Simulation summary

[DFT (r2SCAN)] LaNi2Al5 (Immm), (010) surface, 7.0 Å film: density of states within about 0.2 eV of the Fermi level = 0.496 states/eV per atom
[hybrid DFT (HSE06)] NbW2Mo4 (No. 69): density of states within about 0.2 eV of the Fermi level = 0.373 states/eV per atom